the aqueous cleavage of the Si-Br bond of Si(SiH3)3-Br (a cluster model of silicon after a halogen's etch) by OH⁻, no further explicit waters, etchant at 1 mol/L, direct path with no adduct / ωB97M-V/C-PCM//B3LYP-D4 (remark: this method missed its lab check; no saddle was found, so a constrained structure stands in for it; with so few waters the separated reactants lie too high, so the etchant seems too reactive) / Gibbs energy at 25 °C of the activated complex (forming Si···O, breaking Si···Br) minus that of the isolated reactants: 21.5 kJ mol⁻¹
Ge-H bond cleavage in GeH$_2$(SiH$_3$)-H (a cluster model of SiGe) by F⁻ in aqueous solution, adduct-free direct pathway, 1 M etchant, 3 added explicit waters / DLPNO-CCSD(T)/CBS//B3LYP-D4 plus ωB97M-V/SMD solvation (remark: this method missed its lab check) / Gibbs energy of the transition state relative to the separated reactants (Ge-F forms, Ge-O forms, Ge-H breaks and H transfer, 25 °C): 186.1 kJ/mol
Al(OH)$_2$(H$_2$O)–NHAl(OH)$_2$(H$_2$O) + H2O (aqueous Al–N cleavage, AlN cluster model), hydrolysis in pure water, 3 additional explicit water molecules / ωB97M-V/SMD//B3LYP-D4 (remark: this method missed its lab check; includes the metal's uptake of water; the metal may hold too few waters; forms with a further bridge, which can be much lower, were left out) / Gibbs energy of activation Δ‡G from separated reactants (aluminum–nitrogen bond cleavage, T = 25 °C): 43.1 kJ mol⁻¹ / relative Gibbs energy of the post-reaction complex (25 °C, separated reactants as zero): -54.6 kJ mol⁻¹
aqueous Si(SiH$_3$)$_3$–Br + F⁻ reaction (Si–Br scission, cluster model of Si after halogen etching), no added explicit water, 1 mol L⁻¹ etchant, direct reaction path bypassing any adduct / r2SCAN-D4/SMD//B3LYP-D4 (remark: this method missed its lab check; no saddle was found, so a constrained structure stands in for it; with so few waters the separated reactants lie too high, so the etchant seems too reactive) / Gibbs energy at 25 °C of the activated complex (forming Si···F, breaking Si···Br) minus that of the isolated reactants: 17.4 kJ mol⁻¹